Simulation summary

1. WP (113) surface (space group P42mc): DFT (r2SCAN) surface energy 2.06 J/m2
2. IrRe3W4 (space group Im-3m): r2SCANh largest atomic moment 0.81 μB, magnetisation 0.21 T
3. Ta2KRb3Cs2O8 (41-50) surface (space group R3): DFT (r2SCAN) surface energy 0.27 J/m2
4. BaGe2O5 (space group Cmce): DFT (r2SCAN) shear modulus 63 GPa, Young's modulus 159 GPa
5. CuSr2Si (space group R3m): r2SCAN+rVV10 shear modulus 13 GPa, Young's modulus 33 GPa
6. InSc4CdO8 (space group F-43m): DFT (r2SCAN) net magnetic moment 0.00 μB/atom
7. Bi12WMo3Te2O36 (space group P1): a switching path (energies and Berry phases in PBEsol) ideal switching field 3.8 MV/cm
8. Bi2Pd2TiSr (space group I-42d): DFT (r2SCAN) formation energy -0.58 eV/atom
9. Nb2MgCu4Te8 (space group I-4m2), temperature: 300: derived from AMSET without the carriers' screening of phonons (r2SCAN's bands fitted to HSE06's, with spin-orbit coupling), and from the phonons' Boltzmann equation (r2SCAN) peak figure of merit with holes at 600 K for the lattice scaled from 300 K 0.72
10. In4Te2Se (space group Pnnm): r2SCAN+rVV10 density 6.19 g/cm³, cohesive energy 3.04 eV/atom
11. CaNaI3 (space group R-3): G0W0 with spin-orbit coupling theoretical band gap 5.91 eV
12. BeHfBC (space group P-3m1): DFT (r2SCAN) volume 9.5 Å³/atom
13. Fe2F5 (space group P-1), temperature: 300: Boltzmann equation in PET-OMat, on a structure that the potential relaxed and DFT didn't mean width of the phonons, as a share of their frequency, at 300 K by the Boltzmann equation in a learned potential 5.17 %, share of the lattice thermal conductivity that is tunnelling between modes at 300 K by the Boltzmann equation in a learned potential 25.98 %, share of the heat-carrying phonons' scattering that is by four-phonon collisions at 300 K by the Boltzmann equation in a learned potential 17.5 %, free path beyond which half of the heat is carried at 300 K by the Boltzmann equation in a learned potential 4.8 nm
14. Fe2VAl (space group P4/mmm): DFT (r2SCAN) (remark: the magnetic order is undecided) net magnetic moment 0.00 μB/atom
15. SnRh (space group P6/mmm): DFT (r2SCAN) formation energy -0.47 eV/atom
16. Be6GeO8 (space group P-42m), temperature: 300: DFT (r2SCAN) lattice thermal conductivity in its best direction at 300 K by the Boltzmann equation in r2SCAN 77.24 W/(m K), mean lattice thermal conductivity with one isotope of each element at 300 K by the Boltzmann equation in r2SCAN 74.55 W/(m K), share of the heat-carrying phonons' scattering that is by four-phonon collisions at 300 K by the Boltzmann equation in r2SCAN 1.8 %, free path beyond which half of the heat is carried at 300 K by the Boltzmann equation in r2SCAN 128.9 nm, lattice thermal conductivity along a at 300 K by the Boltzmann equation in r2SCAN 77.24 W/(m K), lattice thermal conductivity along b at 300 K by the Boltzmann equation in r2SCAN 77.24 W/(m K)